Calculated properties

| Crystal | System | Method | Remark | Result |
|---|---|---|---|---|
| non-crystalline In–Ga–Zn oxide with [In]:[Ga]:[Zn] = 1:4:1 | O atom (bonded to 1 In and 3 Ga; 2.41 Å from the defect) at interstitial H (charge -1; as H on metal; nearest metals Ga at 1.6 Å, Ga at 1.6 Å, Ga at 2.5 Å, Ga at 3.1 Å and Ga at 3.3 Å) | r2SCAN | such values missed their lab check; a learned potential made the glass; usually not the lowest form at this charge; includes a lasting rearrangement of the glass | electric quadrupole coupling constant C_Q of the O-17 nucleus -3.97 MHz; electric field gradient asymmetry parameter 0.70 |
| amorphous indium gallium oxide with an atomic In:Ga ratio of 2:1 | O atom (bonded to 3 In and 1 Ga at 1.92 to 2.40 Å), defect-free, quenched sample 6 | LAK on r2SCAN geometries | such values missed their lab check; a learned potential made the glass | electric quadrupole coupling constant C_Q of the O-17 nucleus 2.00 MHz |
| Ga2O3 in the amorphous state | O atom (bonded to 3 Ga; 3.54 Å from the defect) at interstitial H (charge -1; as a hydroxyl; nearest metals Ga at 2.4 Å, Ga at 2.6 Å, Ga at 3.0 Å, Ga at 3.4 Å and Ga at 3.4 Å) | HSE06 on r2SCAN geometries | such values missed their lab check; a learned potential made the glass; metals trap two of the electrons; includes a lasting rearrangement of the glass | electric quadrupole coupling constant C_Q of the O-17 nucleus 5.92 MHz |
| amorphous indium gallium oxide with an atomic In:Ga ratio of 1:2 | O atom (bonded to 2 In and 2 Ga; 3.32 Å from the defect) at interstitial H (charge +1; as a hydroxyl; nearest metals Ga at 2.3 Å, In at 2.7 Å, Ga at 3.1 Å, In at 3.3 Å and Ga at 3.3 Å) | HSE06 on r2SCAN geometries | such values missed their lab check; a learned potential made the glass | electric quadrupole coupling constant C_Q of the O-17 nucleus 1.62 MHz |
| non-crystalline In–Ga–Zn oxide with [In]:[Ga]:[Zn] = 2:1:3 | O atom (bonded to 3 In and 1 Zn; 2.91 Å from the defect) at an O vacancy holding one H (charge +1; as H on metal; the missing O was bonded to 3 In; nearest metals In at 2.1 Å, In at 2.2 Å, In at 2.6 Å, Ga at 2.7 Å and Ga at 3.2 Å) | LAK on r2SCAN geometries | such values missed their lab check; a learned potential made the glass | electric quadrupole coupling constant C_Q of the O-17 nucleus 2.18 MHz |
| amorphous indium zinc oxide with an atomic In:Zn ratio of 1:2 | O atom (bonded to 3 In and 1 Zn at 1.95 to 2.59 Å), defect-free, quenched sample 4 | LAK on r2SCAN geometries | such values missed their lab check; a learned potential made the glass | electric quadrupole coupling constant C_Q of the O-17 nucleus 3.74 MHz |
| amorphous gallium zinc oxide with an atomic Ga:Zn ratio of 1:1 | O atom (bonded to 1 Ga and 2 Zn; to 1 Ga and 3 Zn without the defect; 3.24 Å from the defect) at an O vacancy holding one H (charge -1; as H on metal; the missing O was bonded to 1 Ga and 2 Zn; nearest metals Zn at 1.5 Å, Zn at 2.1 Å, Ga at 2.7 Å, Ga at 2.9 Å and Ga at 3.4 Å) | LAK on r2SCAN geometries | such values missed their lab check; a learned potential made the glass; metals trap two of the electrons | electric quadrupole coupling constant C_Q of the O-17 nucleus 3.22 MHz |
| non-crystalline In–Ga–Zn oxide with [In]:[Ga]:[Zn] = 3:2:1 | O atom (bonded to 2 In and 2 Ga; 3.71 Å from the defect) at an O vacancy holding two H (charge 0; as two H on metals; the missing O was bonded to 2 In and 1 Ga; nearest metals Ga at 2.0 Å, In at 2.0 Å, In at 2.2 Å, Ga at 3.2 Å and Ga at 3.4 Å) | LAK on r2SCAN geometries | such values missed their lab check; a learned potential made the glass | electric quadrupole coupling constant C_Q of the O-17 nucleus -1.99 MHz |
| amorphous indium zinc oxide with an atomic In:Zn ratio of 5:1 | O atom (bonded to 3 In; 2.87 Å from the defect) at an O vacancy (charge 0; the missing O was bonded to 4 In; nearest metals In at 1.9 Å, In at 1.9 Å, In at 2.3 Å, In at 2.4 Å and In at 3.8 Å) | LAK on r2SCAN geometries | such values missed their lab check; a learned potential made the glass; it may ionize in a larger cell | electric quadrupole coupling constant C_Q of the O-17 nucleus 6.11 MHz |
| amorphous indium zinc oxide with an atomic In:Zn ratio of 1:1 | O atom (bonded to 3 In and 1 Zn; 2.92 Å from the defect) at an O vacancy holding one H (charge +1; as H on metal; the missing O was bonded to 2 In and 2 Zn; nearest metals Zn at 1.9 Å, In at 2.1 Å, In at 2.2 Å, Zn at 2.3 Å and Zn at 3.0 Å) | HSE06 on r2SCAN geometries | such values missed their lab check; a learned potential made the glass | electric quadrupole coupling constant C_Q of the O-17 nucleus -2.07 MHz |
| amorphous gallium zinc oxide with an atomic Ga:Zn ratio of 1:2 | O atom (bonded to 2 Ga and 1 Zn at 1.83 to 1.89 Å), defect-free, quenched sample 3 | r2SCAN with semicore states | such values missed their lab check; a learned potential made the glass | electric quadrupole coupling constant C_Q of the O-17 nucleus 5.97 MHz |
| amorphous Ga-Zn oxide (Ga:Zn = 5:1) | O atom (bonded to 3 Ga; 2.67 Å from the defect) (the higher in coupling of 2 such) at an O vacancy holding two H (charge +2; as one H on metal and a hydroxyl; the missing O was bonded to 3 Ga; nearest metals Ga at 1.8 Å, Ga at 1.8 Å, Ga at 2.5 Å, Ga at 3.3 Å and Ga at 3.4 Å) | LAK on r2SCAN geometries | such values missed their lab check; a learned potential made the glass | electric quadrupole coupling constant C_Q of the O-17 nucleus 5.29 MHz |
| non-crystalline In–Ga–Zn oxide with [In]:[Ga]:[Zn] = 2:3:1 | O atom (bonded to 2 Ga; 3.34 Å from the defect) at interstitial H (charge +1; as a hydroxyl; nearest metals Ga at 2.5 Å, In at 2.7 Å, In at 2.9 Å, Zn at 3.1 Å and Ga at 3.1 Å) | r2SCAN | such values missed their lab check; a learned potential made the glass | electric quadrupole coupling constant C_Q of the O-17 nucleus -5.36 MHz; electric field gradient asymmetry parameter 0.65 |
| amorphous Ga-Zn oxide (Ga:Zn = 1:5) | O atom (bonded to 1 Ga and 2 Zn; 3.78 Å from the defect) at interstitial H (charge -1; as H on metal; nearest metals Zn at 1.6 Å, Zn at 1.7 Å, Zn at 2.7 Å, Zn at 2.9 Å and Zn at 3.0 Å) | LAK on r2SCAN geometries | such values missed their lab check; a learned potential made the glass; usually not the lowest form at this charge; includes a lasting rearrangement of the glass | electric quadrupole coupling constant C_Q of the O-17 nucleus 5.02 MHz |
| non-crystalline In–Ga–Zn oxide with [In]:[Ga]:[Zn] = 1:3:6 | O atom (bonded to 2 Ga and 2 Zn; 2.83 Å from the defect) at interstitial H (charge -1; as H on metal; nearest metals Zn at 1.7 Å, Ga at 1.9 Å, Zn at 2.1 Å, Ga at 2.4 Å and Zn at 2.9 Å) | LAK on r2SCAN geometries | such values missed their lab check; a learned potential made the glass; usually not the lowest form at this charge | electric quadrupole coupling constant C_Q of the O-17 nucleus -3.53 MHz |
| non-crystalline In–Ga–Zn oxide with [In]:[Ga]:[Zn] = 1:3:2 | O atom (bonded to 2 In and 2 Ga; 3.28 Å from the defect) at an O vacancy (charge 0; the missing O was bonded to 1 In and 2 Ga; nearest metals Ga at 1.6 Å, Ga at 1.8 Å, In at 2.5 Å, Ga at 3.0 Å and Zn at 3.2 Å) | r2SCAN | such values missed their lab check; a learned potential made the glass | electric quadrupole coupling constant C_Q of the O-17 nucleus 3.32 MHz; electric field gradient asymmetry parameter 0.69 |
| non-crystalline In–Ga–Zn oxide with [In]:[Ga]:[Zn] = 5:1:3 | O atom (bonded to 2 In and 2 Zn; 2.40 Å from the defect) at interstitial H (charge -1; as H on metal; nearest metals Zn at 1.7 Å, In at 1.9 Å, Zn at 2.6 Å, In at 3.2 Å and In at 3.3 Å) | HSE06 on r2SCAN geometries | such values missed their lab check; a learned potential made the glass; usually not the lowest form at this charge; includes a lasting rearrangement of the glass; the sign means little, as η is near 1 | electric quadrupole coupling constant C_Q of the O-17 nucleus -3.77 MHz |
| amorphous In-Zn oxide (In:Zn = 2:1) | O atom (bonded to 2 In and 2 Zn; 3.44 Å from the defect) at an O vacancy (charge +2; the missing O was bonded to 3 In; nearest metals In at 2.0 Å, In at 2.5 Å, In at 3.4 Å, In at 3.5 Å and In at 3.7 Å) | r2SCAN | such values missed their lab check; a learned potential made the glass | electric quadrupole coupling constant C_Q of the O-17 nucleus 3.91 MHz; electric field gradient asymmetry parameter 0.75 |
| non-crystalline In–Ga–Zn oxide with [In]:[Ga]:[Zn] = 5:1:6 | O atom (bonded to 4 Zn at 1.94 to 2.00 Å), defect-free, quenched sample 6 | LAK on r2SCAN geometries | such values missed their lab check; a learned potential made the glass | electric quadrupole coupling constant C_Q of the O-17 nucleus -1.87 MHz |
| non-crystalline In–Ga–Zn oxide with [In]:[Ga]:[Zn] = 3:1:1 | O atom (bonded to 1 In, 1 Ga and 2 Zn; 2.85 Å from the defect) at interstitial H (charge +1; as a hydroxyl; nearest metals In at 2.4 Å, Zn at 2.5 Å, Zn at 2.6 Å, In at 2.6 Å and In at 2.6 Å) | LAK on r2SCAN geometries | such values missed their lab check; a learned potential made the glass; the sign means little, as η is near 1 | electric quadrupole coupling constant C_Q of the O-17 nucleus 1.84 MHz |
| non-crystalline In–Ga–Zn oxide with [In]:[Ga]:[Zn] = 2:1:2 | O atom (bonded to 2 In and 2 Zn; 3.55 Å from the defect) at an O vacancy with one H 2.1 Å away (charge -1; as H on metal; the missing O was bonded to 3 In and 1 Zn; the metals nearest to the vacant site are Zn at 1.7 Å, In at 1.7 Å, In at 2.1 Å, In at 2.6 Å and Zn at 3.6 Å) | LAK on r2SCAN geometries | such values missed their lab check; a learned potential made the glass; it may ionize in a larger cell; metals trap two of the electrons, and in HSE06 such forms are almost never as stable as charge +1 | electric quadrupole coupling constant C_Q of the O-17 nucleus 1.39 MHz |
| non-crystalline In–Ga–Zn oxide with [In]:[Ga]:[Zn] = 1:1:4 | O atom (bonded to 1 In and 3 Zn; 2.22 Å from the defect) at an O vacancy (charge +2; the missing O was bonded to 1 In, 1 Ga and 2 Zn; nearest metals Zn at 2.1 Å, Zn at 2.3 Å, Ga at 2.3 Å, In at 2.6 Å and Ga at 2.9 Å) | r2SCAN | such values missed their lab check; a learned potential made the glass | electric quadrupole coupling constant C_Q of the O-17 nucleus -2.48 MHz; electric field gradient asymmetry parameter 0.43 |
| amorphous In-Ga oxide (In:Ga = 3:1) | O atom (bonded to 2 In and 1 Ga at 1.89 to 2.20 Å), defect-free, quenched sample 8 | LAK on r2SCAN geometries | such values missed their lab check; a learned potential made the glass | electric quadrupole coupling constant C_Q of the O-17 nucleus 4.59 MHz |
| amorphous indium gallium oxide with an atomic In:Ga ratio of 1:5 | O atom (bonded to 3 Ga; 2.94 Å from the defect) at an O vacancy holding one H (charge +1; as H on metal; the missing O was bonded to 3 Ga; nearest metals Ga at 1.9 Å, Ga at 2.2 Å, Ga at 2.5 Å, Ga at 3.4 Å and Ga at 3.4 Å) | r2SCAN | such values missed their lab check; a learned potential made the glass; includes a lasting rearrangement of the glass | electric quadrupole coupling constant C_Q of the O-17 nucleus -4.89 MHz; electric field gradient asymmetry parameter 0.88 |
| non-crystalline In–Ga–Zn oxide with [In]:[Ga]:[Zn] = 4:1:1 | O atom (bonded to 3 In and 1 Zn; 3.43 Å from the defect) at an O vacancy holding one H (charge +1; as H on metal; the missing O was bonded to 3 In; nearest metals In at 2.1 Å, In at 2.2 Å, In at 2.2 Å, In at 3.0 Å and In at 3.5 Å) | HSE06 on r2SCAN geometries | such values missed their lab check; a learned potential made the glass | electric quadrupole coupling constant C_Q of the O-17 nucleus -3.24 MHz |
| non-crystalline In–Ga–Zn oxide with [In]:[Ga]:[Zn] = 1:1:2 | O atom (bonded to 1 In, 1 Ga and 1 Zn; 3.65 Å from the defect) at an O vacancy with one H 3.4 Å away (charge -1; as H on metal; the missing O was bonded to 1 Ga and 3 Zn; the metals nearest to the vacant site are Zn at 1.5 Å, Ga at 1.6 Å, Zn at 2.8 Å, Zn at 3.3 Å and Zn at 3.4 Å) | LAK on r2SCAN geometries | such values missed their lab check; a learned potential made the glass; metals trap two of the electrons, and in HSE06 such forms are almost never as stable as charge +1 | electric quadrupole coupling constant C_Q of the O-17 nucleus 2.87 MHz |
| amorphous indium zinc oxide with an atomic In:Zn ratio of 1:5 | O atom (bonded to 4 Zn; 3.70 Å from the defect) at an O vacancy (charge 0; the missing O was bonded to 1 In and 3 Zn; nearest metals Zn at 1.5 Å, Zn at 2.0 Å, Zn at 2.4 Å, In at 2.5 Å and Zn at 3.1 Å) | r2SCAN | such values missed their lab check; a learned potential made the glass | electric quadrupole coupling constant C_Q of the O-17 nucleus -2.57 MHz; electric field gradient asymmetry parameter 0.48 |
| amorphous indium gallium oxide with an atomic In:Ga ratio of 1:1 | O atom (bonded to 3 In and 1 Ga; 3.48 Å from the defect) at interstitial H (charge -1; as a hydroxyl; nearest metals In at 2.5 Å, In at 2.5 Å, In at 2.6 Å, In at 2.8 Å and Ga at 3.0 Å) | LAK on r2SCAN geometries | such values missed their lab check; a learned potential made the glass; metals trap two of the electrons, and in HSE06 such forms are almost never as stable as charge +1; includes a lasting rearrangement of the glass | electric quadrupole coupling constant C_Q of the O-17 nucleus 1.83 MHz |
| amorphous Ga-Zn oxide (Ga:Zn = 2:1) | O atom (bonded to 2 Ga and 1 Zn; 3.21 Å from the defect) at interstitial H (charge -1; as H on metal; nearest metals Ga at 1.6 Å, Zn at 1.8 Å, Ga at 2.9 Å, Ga at 3.2 Å and Zn at 3.2 Å) | LAK on r2SCAN geometries | such values missed their lab check; a learned potential made the glass; usually not the lowest form at this charge | electric quadrupole coupling constant C_Q of the O-17 nucleus 5.59 MHz |
| non-crystalline In–Ga–Zn oxide with [In]:[Ga]:[Zn] = 1:2:1 | O atom (bonded to 2 In and 1 Ga at 1.82 to 2.19 Å), defect-free, quenched sample 8 | LAK on r2SCAN geometries | such values missed their lab check; a learned potential made the glass | electric quadrupole coupling constant C_Q of the O-17 nucleus 4.86 MHz |